{"formula": "free-standing (001) slab of antipolar orthorhombic (Pbca) ZrO2 with 6 cation layers", "case": "indexed on a 10.1 × 5.3 × 5.1 Å cell, bare, doped with 1 Si for Zr per 53 Å² cell, dopants in the middle layers", "xc": "r²SCAN+rVV10", "remark": "not checked against measurements", "silicon doping energy ΔE for film + SiO2 (α-cristobalite) → doped film + ZrO2 (monoclinic) [eV per Si]": 2.135, "absolute value of the change in the vacuum potential jump on dopant incorporation [eV]": 0.26}
{"formula": "AlN", "case": "complex of a Ge-for-Al substitution and a N interstitial, charge -1, spin 1/2, about Cs symmetry, nucleus: Al with 4 N at 1.89 to 1.91 Å, 2.72 Å from the atom with the most spin, mean of 2 alike", "xc": "r²SCAN on HSE06 geometries", "remark": "this charge is never the stable one; the isotropic part lacks core polarization", "²⁷Al isotropic hyperfine coupling constant [MHz]": -12.9, "²⁷Al anisotropic hyperfine constant b (A∥ = a + 2b) [MHz]": 2.49}
{"formula": "hydroxylated monoclinic HfO2(001), with 7.6 bridging OH per nm²", "case": "surface O atom (bonded to H and 2 Hf, and to Ti of the adsorbate; 0.1 Å above the adsorbate-free surface's top heavy atom) beside the adsorbed product of the step O-H* + Ti(OiPr)4 → O-Ti(OiPr)3* + iPrOH, coverage 0.95 per nm²", "xc": "r²SCAN on r²SCAN+rVV10 geometries", "remark": "the product may have lower forms", "atoms-in-molecules (AIM) charge on O in the ground state [e]": -1.31, "Bader charge on O in the core-hole state, including the charge of the hole [e]": -1.01}
{"formula": "VN", "sg": "P-6m2", "case": "Ir on V's site, rich limits set by the pure elements or spontaneous vacancies, ignoring other compounds", "xc": "RPBE on r²SCAN geometries", "remark": "not checked against measurements", "defect formation energy of dissolved Ir, V-rich chemical potentials, bulk Ir reference [eV]": 4.90, "defect formation energy of dissolved Ir, N-rich chemical potentials, bulk Ir reference [eV]": 2.95}
{"formula": "F adatom on Al(100)", "xc": "r²SCAN+rVV10", "distance to the closest Al atom at the energetically most favorable site [angstrom]": 1.86, "height above the topmost atom of the clean surface at the most stable adsorption site [angstrom]": 1.23, "absolute Hirshfeld spin moment of the adatom at its most stable site [μB]": 0.00}
{"formula": "2H-MoSe2 (P63/mmc) doped on the Se site to Te/(Te + Se) = 6.25% (2.0×10²¹ cm⁻³)", "case": "bulk layered crystal, periodic array of neutral dopants, at the undoped r2SCAN+rVV10 lattice, no spin-orbit coupling", "xc": "HSE06 on r²SCAN+rVV10 geometries", "remark": "not checked against measurements", "number of itinerant carriers in the host bands per dopant": 0.00, "computed undoped host band gap [eV]": 1.388, "computed HOMO–LUMO gap of the doped supercell over the sampled k-points [eV]": 1.310}
{"formula": "surface reaction HCOOH* → HCOO* + H* over Ru(10-15) at a chd coverage of 1.2 per nm²", "case": "1.69 nm² cell, chd: 1,3-cyclohexadiene", "xc": "r²SCAN+rVV10//rev-vdW-DF2", "remark": "the same calculation in rev-vdW-DF2 missed its lab check on clean surfaces' barriers; the clean surface's cell may differ in width", "ETS(covered) − ETS(clean), both relative to the gas phase [eV]": 0.06}
{"formula": "α-AlF3(01-12) (CN = 5 site)", "case": "ligand transfer F* + B(CH3)3 → CH3* + BF(CH3)2, which hands CH3 to a top Al atom (originally bonded to 5 F), 1.92 nm² cell", "xc": "transition-state theory on HSE06-D3(BJ)//r²SCAN+rVV10", "remark": "r2SCAN+rVV10 missed its lab check on barriers; the products lie above the transition state", "lg(k/s⁻¹) at 150 °C, reactant already adsorbed": 4.8, "lg(k/s⁻¹) at 250 °C, reactant already adsorbed": 6.3, "lg(k/s⁻¹) at 350 °C, reactant already adsorbed": 7.3}
{"formula": "cubic Cu", "sg": "Fm-3m, No. 225", "case": "Ti randomly substituted for Cu, 12.0 per 100 lattice sites", "xc": "LDA on PBEsol geometries", "g(EF), electronic density of states per atom at the Fermi level [states/(eV atom)]": 0.53}
{"formula": "protonolysis reaction Ta(CH3)(NH2)2Cl2(g) + NH3(g) → Ta(NH2)3Cl2(g) + CH4(g)", "xc": "transition-state theory with Eckart tunneling on PW6B95-D3(BJ)//ωB97X-D3(BJ)", "remark": "the same calculation in ωB97M-V missed its lab check on rates", "base-10 logarithm of the limiting high-pressure rate constant k∞ in cm³ molecule⁻¹ s⁻¹ at 100 °C": -20.3, "base-10 logarithm of the limiting high-pressure rate constant k∞ in cm³ molecule⁻¹ s⁻¹ at 200 °C": -19.2, "base-10 logarithm of the limiting high-pressure rate constant k∞ in cm³ molecule⁻¹ s⁻¹ at 300 °C": -18.4, "base-10 logarithm of the limiting high-pressure rate constant k∞ in cm³ molecule⁻¹ s⁻¹ at 400 °C": -17.7}
{"formula": "amorphous Ga-Zn oxide (Ga:Zn = 5:1)", "case": "Ga atom (bonded to 4 O; 3.99 Å from the defect) at an O vacancy (charge +2; the missing O was bonded to 3 Ga; nearest metals Ga at 1.9 Å, Ga at 2.2 Å, Ga at 2.3 Å, Ga at 3.0 Å and Ga at 3.5 Å)", "xc": "r2SCAN meta-GGA", "remark": "such values missed their lab check; a learned potential made the glass", "C_Q(⁷¹Ga) [MHz]": -15.6, "EFG asymmetry parameter η": 0.59}
{"formula": "bare Ge(100) slab with p(2×2) dimer buckling", "case": "C atom (bonded to 2 C and F; one of 2 alike) of intact adsorbed hexafluorobutadiene, coverage 0.78 per nm²", "xc": "r²SCAN ΔSCF on r²SCAN+rVV10 geometries", "remark": "not checked against measurements; less sure, as electrons probably drifted into a level that the hole pulls down", "C 1s CLS vs. gaseous C4F6 (C bonded to 2 C and F) [eV]": -2.57, "final-state (screening) part of the C 1s shift (relative to C bonded to 2 C and F in gaseous C4F6) [eV]": -2.35}